When LaPt₅ (R3m) is calculated with DFT (r2SCAN), the calculated band gap is 0.00 eV. In the lab, LaPt5 (CaCu5 type, P6/mmm) shows a band gap of 0 eV (a metal, no gap).